{"compound": "L12 CuAu3(100)/δ-NbN(100)", "method": "r2SCAN+rVV10", "work of separation W_sep [J/m2]": 1.97, "shortest distance across the interface [angstrom]": 2.04, "contact potential difference Φ(CuAu3) − Φ(NbN) [eV]": 1.70}